Calculated properties

1. HfCuAl in Imm2: r2SCAN formation enthalpy -0.39 eV/atom
2. CuCdF6 in R-3: r2SCAN formation enthalpy -1.72 eV/atom
3. TaNb2In in P4/mmm: r2SCAN formation enthalpy -0.07 eV/atom
4. RbNa2AlH6 in R3: r2SCAN formation enthalpy -0.24 eV/atom
5. Ti6NiRh in I4/mmm: r2SCAN formation enthalpy -0.31 eV/atom
6. HfCoAl4 in Pmma: r2SCAN formation enthalpy -0.35 eV/atom
7. YCo4Ge2 in P42/mnm: r2SCAN formation enthalpy -0.30 eV/atom
8. La3Co2Ni4 in C2/m: r2SCAN formation enthalpy -0.13 eV/atom
9. Ag2MnSiSe4 in Pmn2_1: r2SCAN+rVV10 formation enthalpy -0.46 eV/atom
10. HfNi3Pt4 in I4/mmm: r2SCAN formation enthalpy -0.53 eV/atom
11. BaYAuTe3 in P2_1/m: r2SCAN+rVV10 formation enthalpy -1.44 eV/atom
12. Pt2TiAl in Pmmn: r2SCAN formation enthalpy -1.05 eV/atom
13. WMoTe3Se in P3m1: r2SCAN+rVV10 formation enthalpy -0.30 eV/atom
14. Sc4Ir3Ga in P4/mmm: r2SCAN formation enthalpy -0.98 eV/atom
15. Sr3Cu3Si in C2/m: r2SCAN formation enthalpy -0.16 eV/atom
16. Zr4CuC2 in Cmcm: r2SCAN formation enthalpy -0.65 eV/atom